DFT results

- Sc7Si2Te2 (space group Imm2), species: CH4 O2: r2SCAN −ΔE_rxn for CH4 uptake 4.48 eV per molecule, first-step CH4 uptake by mass 1.4 %, −ΔE_rxn for O2 uptake 12.67 eV per molecule, first-step O2 uptake by mass 6.4 %